According to r2SCAN on HSE06 geometries, a gallium monovacancy paired with interstitial hydrogen (V_Ga–Hᵢ) in wurtzite gallium nitride in P6₃mc, #186 (charge 0, spin 1, about Cs symmetry, nucleus: Ga with 4 N at 1.89 to 1.98 Å, 4.7 Å from the atom with the most spin) has a quadrupole coupling eQVzz/h of ⁶⁹Ga of -18.8 MHz and a net spin on the atom (in its Voronoi cell) of 0.002 electrons.